First-principles data

Q: What does r2SCAN give for the point defect N(P) in zinc-blende boron phosphide (space group F-43m) (charge state q = 0)?
A: The N displacement from the ideal lattice site is 0.00 angstrom.

Q: What does r2SCAN give for the point defect N(O) in monoclinic zirconia (O site with CN = 3, net defect charge -1 e)?
A: The N displacement from the ideal lattice site is 0.04 angstrom.